r2SCAN meta-GGA gives the Mg-Rh-Au-Zn compound MgRhAuZn [Pmmm] an elastic constant (C44) of 84.6 GPa, an elastic constant (C55) of 73.1 GPa and an elastic constant (C66) of 89.2 GPa. r2SCAN meta-GGA predicts that the Ca-Ta-Nb-Ir compound CaTaNbIr<sub>2</sub> [I-4m2] has an elastic constant (C11) of 251 GPa, an elastic constant (C12) of 128 GPa, an elastic constant (C13) of 117 GPa, an elastic constant (C33) of 221 GPa, an elastic constant (C44) of 48.1 GPa and an elastic constant (C66) of 70.4 GPa. r2SCAN meta-GGA predicts that the Mg-Ru-Zn compound MgRuZn<sub>4</sub> [Immm] has an elastic constant (C44) of 61.2 GPa, an elastic constant (C55) of 80.1 GPa and an elastic constant (C66) of 59.3 GPa. r2SCAN meta-GGA gives La<sub>3</sub>O<sub>12</sub>Sb<sub>5</sub> [I-43m] an elastic constant (C11) of 113 GPa, an elastic constant (C12) of 30.2 GPa and an elastic constant (C44) of 36.3 GPa. r2SCAN meta-GGA predicts that Ba13Au2 [P-1] has an elastic constant (C24) of -0.6 GPa, an elastic constant (C25) of -0.9 GPa, an elastic constant (C26) of -2.7 GPa, an elastic constant (C34) of 0.0 GPa, an elastic constant (C35) of 1.8 GPa and an elastic constant (C36) of 0.5 GPa. r2SCAN meta-GGA predicts that the tantalum palladium silicide TaPdSi [Pnma] has an elastic constant (C11) of 315 GPa, an elastic constant (C12) of 187 GPa, an elastic constant (C13) of 140 GPa, an elastic constant (C22) of 299 GPa, an elastic constant (C23) of 193 GPa and an elastic constant (C33) of 332 GPa. r2SCAN+rVV10 gives CuNb<sub>2</sub>S<sub>2</sub>Se<sub>4</sub> [C2/m] an elastic constant (C44) of 20.5 GPa, an elastic constant (C55) of 12.4 GPa, an elastic constant (C66) of 7.2 GPa, an elastic constant (C15) of 1.0 GPa, an elastic constant (C25) of 2.8 GPa and an elastic constant (C35) of 16.7 GPa. r2SCAN meta-GGA gives the Rh-Pd-Pt compound Rh<sub>2</sub>PdPt<sub>6</sub> [C2/m] an elastic constant (C46) of -62.2 GPa.